LiPSe$_2$ [Cc] was studied in r²SCAN, where its V/N equals 22 Å³/atom.
Within HSE, ZnGa$_2$AsP$_2$H$_3$Se [Pm] is found to have a calculated direct gap E$_g$^dir of 2.47 eV, a mass per unit volume of 3.75 g/cm³ and an energy relative to competing phases of 32 meV atom⁻¹.
PdSiS3 [Pmma] was studied in r²SCAN, where its average electron effective mass equals 0.44 m_0.
Within PBEsol with the coupling to phonons, Ca$_3$Cu$_2$N$_3$ [I4/mmm] is found to have an electronic specific heat coefficient γ of 11.93 mJ/(mol K²).